[transition-state theory on HSE06-D3(BJ)//r²SCAN+rVV10 with a ωB97M-V cluster correction] a-SiO2 with Si-CH3 species at an areal density of 4.1 nm⁻², etch step (*O)3Si(CH3) + HF(g) + H2O(g) → (*O)2SiF(CH3) + *OH + H2O(g) (HF breaking the Si-O back bond, with H2O as the proton's relay), initial coordination shell of the reacting Si: 3 O at 1.61, 1.64 and 1.66 Å plus 1 C at 1.84 Å, scissile bond 1.66 Å, supercell area 1.45 nm² (remark: r2SCAN+rVV10 missed its lab check on barriers; may include the release of crowding strain; one patch of a glass that a learned potential made; one site of one small amorphous model): log10 of the rate constant in s⁻¹ for reaction from the adsorbed state at 25 °C = -7.7, log10 of the rate constant in s⁻¹ for reaction from the adsorbed state at 250 °C = 0.0, log10 of the rate constant in s⁻¹ for reaction from the adsorbed state at 600 °C = 4.0